DFT results

Ti2TaMoSi4 (Pmm2); r2SCAN; volume 15.0 Å³/atom
Nb3Si4Zr (Pmmm, #47); PET-OMat-S (machine-learned potential); volume 16.5 Å³/atom
ordered Mg0.5Zn0.5Cl2 (C2/m, #12), (100) plane strained biaxially by +1.2%; PBE+D3(BJ); lattice constant a 11.78 Å; lattice constant b 3.627 Å; lattice constant c 6.273 Å; density 2.914 g/cm³; mean distance to the nearest neighbour 2.489 Å; shortest distance from Mg to its first shell of neighbours 2.504 Å
SnPbHf2O6 (Amm2); SevenNet-l3i5 (machine-learned potential) (remark: without LO-TO splitting); highest zone-center phonon frequency 682 cm-1
C3HfTi2 (I4/mmm, #139); PBE; bulk modulus 240 GPa
AsPtSr (P6_3/mmc, #194), uniaxially strained by -3.6% along [1-100]; PBE; lowest optical phonon at the zone centre (negative if imaginary) 45.53 cm⁻¹
FeNi2O6Te (R3, #146); r2SCAN (remark: not the ground state); net magnetic moment 0.81 μB/atom
AlBN2 (Amm2, #38); rVV10; longest distance from N to its first shell of neighbours 1.715 Å
ordered TiSe1.5Te0.5 (P3m1, #156), (0001) plane strained biaxially by +0.5%; PBE+D3(BJ); density of states at the Fermi level 0.495 states/eV per atom; energy relative to the unstrained cell 0.311 meV/atom; mean in-plane stress, positive in tension 0.552 GPa
ordered Ga0.5Al0.5As0.5Sb0.5 (R3m, #160), (0001) in-plane biaxial strain of +2%, no out-of-plane cell relaxation; PBE (remark: without LO-TO splitting); highest zone-center phonon frequency 330 cm-1
rutile hafnium(IV) oxide, uniaxially strained by +1% along [110]; PBE; hole mass (harmonic mean over directions) 2.185 m_e
Au4Br3N3 (C2, #5); optB88-vdW; computed band gap 0.00 eV